crystal, case, functional, remark, result
O2 on fluorinated α-Al2O3(0001) (5.1 terminal and 5.1 bridging F per nm²), "coverage 0.73 per nm², intact", ωB97M-V//r²SCAN+rVV10, not checked against measurements, ΔE_ads (negative means binding) -0.17 eV
"SiH2I2/C54-TiSi2(111) (Si-terminated, Si precoverage 8.8 nm⁻²)", 1.36 nm² cell, optB88-vdW//rev-vdW-DF2, the same calculation in rev-vdW-DF2 missed its lab check on clean surfaces, binding energy to the surface (negative if bound) -0.66 eV
CoCl2 adsorbed on the Si-terminated (111) face of CoSi2 after preadsorption of 3.6 N(CH3)2 species per nm², 1.12 nm² cell, RPBE//rev-vdW-DF2, the same calculation in rev-vdW-DF2 missed its lab check on clean surfaces, binding energy to the surface (negative if bound) -1.62 eV; adsorption energy difference from the bare surface (positive if weaker) 0.75 eV
atomic I adsorbed on Ru(0001) precovered with 1.9 (MeCp) per nm², 1.59 nm² cell, optB88-vdW//rev-vdW-DF2, the same calculation in rev-vdW-DF2 missed its lab check on clean surfaces, binding energy to the surface (negative if bound) -3.60 eV